Formula	Space group	Method	Result
Li4Ag3SrF12	Im-3	r2SCAN meta-GGA	site moments (Ag) 0.57 μB; site moments (F) 0.10 μB
MnIrSe4	P2/m	r²SCAN+rVV10	magnetic moment 0.00 μB per atom
Sr3Ga8	Immm	r2SCAN meta-GGA	states at the Fermi level per eV per atom of its element (Sr 4d) 0.32; states at the Fermi level per eV per atom of its element (Ga 4s) 0.026; states at the Fermi level per eV per atom of its element (Ga 4p) 0.26
Bi2N2Se3	P-1	r²SCAN+rVV10	electron effective mass 0.20 electron masses
Fe5RhPt4	Pmmm	r2SCAN meta-GGA	magnetic moment 0.00 μB per atom
Na3TmSc2Se6	C2/m	r2SCAN meta-GGA	distance to the next valence band 0.00 eV
Ba2AgGaN	P21/m	r²SCAN+rVV10	field gradient Vzz (N) -0.63 ×10²¹ V/m²; field gradient's asymmetry (N) 0.63; quadrupole coupling size (N) 0.312 MHz; highest NQR line (N) 0.283 MHz
MnSnO4	I41md	r²SCAN+U	energy above hull 65 meV/atom; density 6.15 g/cm³; formation energy with spin-orbit coupling -1.839 eV/atom
Li2Mg3Cl8	C2/m	r2SCAN meta-GGA	electron density of states mass 0.41 m_e; effective density of conduction states at 300 K 6.6e+18 per cm³; distance to the next conduction band 1.37 eV; hole mass 2.2 m_e; hole density of states mass 4.4 m_e; effective density of valence states at 300 K 2.3e+20 per cm³
TlMo3O8	C2/m	r²SCAN+U	mean Bader basin volume (Tl) 30.4 Å³; mean Bader basin volume (Mo) 11.8 Å³; mean Bader basin volume (O) 17.9 Å³
MgCd4O5	I-4	HSE06 hybrid DFT	theoretical band gap 1.63 eV
MgHf4Te8	R-3m	r²SCAN+rVV10	interband ε2 (0.5 eV) 7.5; interband ε2 (0.75 eV) 2.3; interband ε2 (1 eV) 3.6; interband ε2 (1.25 eV) 8.6; interband ε2 (1.5 eV) 12; interband ε2 (2 eV) 7.8